Calculated properties

r2SCAN gives Ag₄Ba₃Ca₄ [No. 71] a Bader volume averaged over Ba sites of 33.9 Å3, a Bader volume averaged over Ca sites of 20.9 Å3 and a Bader volume averaged over Ag sites of 51.8 Å3.